Simulation summary

Q: What does SCAN+rVV10 give for Se incorporated on the Te sublattice (site 2 of 2) in Y6As2PTe3 (P-1) (1 out of 9) (remark: doubtful: it includes the strain energy of another functional's geometry)?
A: The substitution energy is -0.87 eV.

Q: What does BEEF-vdW give for In incorporated on the vanadium sublattice in alpha-TeVO4 (1 out of 8) (remark: doubtful: it includes the strain energy of another functional's geometry)?
A: The substitution energy is 2.66 eV.

Q: What does DFT-HSE06 give for the CoNi(10-11) surface (R-3m) (film thickness 8.5 Å) (remark: doubtful: it includes the strain energy of another functional's geometry)?
A: The surface energy is 1.58 J/m².

Q: What does r²SCAN+D3(BJ) give for P incorporated on the Se sublattice (site 2 of 4) in InGa3Se4 (Pmm2) (1 out of 16)?
A: The substitution energy is 1.75 eV.

Task: estimate the AM05 result for C incorporated on the O sublattice in Ba2YSnO6 (Fm-3m) (16.7% C substitution).
Answer: density of states within about 0.4 eV of the Fermi level 0.452 states/eV per atom

Q: What does DFT-r2SCAN give for the KHBr2(100) surface (I4/mcm) (film thickness 14.5 Å)?
A: The electron affinity is 1.73 eV.

Q: What does DFT-HSE06 give for CuIn (P4/mmm)?
A: The density of states within about 0.4 eV of the Fermi level is 0.275 states/eV per atom.

Q: What does DFT-r2SCAN give for the LaCoPdP2(110) surface (P4/nmm) (film thickness 4.1 Å)?
A: The work function is 3.35 eV.